DFT results

With MACE-MPA-0 (machine-learned potential), we obtain for IrCoSi2 [P21] (-0.5% biaxial strain in the (001) plane) a cell volume per atom of 12.1 Å³/atom.
With rigid-ion Morse (force field), we obtain for ordered Zr0.5Ti0.5O2 [I-4m2] a lowest zone-centre optic mode frequency (negative when imaginary) of 210.4 cm^-1.
Calculations on AgYSe2 [P3m1] (constrained to the AgBiSe2 lattice) with DFT-PBE yield a mean NN distance of 2.721 Å and an average distance from the Y site to its 4 nearest neighbors of 2.809 Å.
With DFT-PBE, we obtain for NaCrN2 [I-42d] (+1.6% isotropic strain within the (001) plane) an electronic DOS in a window of about ±0.2 eV centered on the Fermi energy of 0.374 states/eV per atom, a spin polarization ratio near the Fermi energy of 57.89 %, a maximum spin magnetic moment on a single atom of 1.066 μ_B, an E_strain of 1.721 meV/atom and a mean biaxial stress (tension positive) of 1.377 GPa.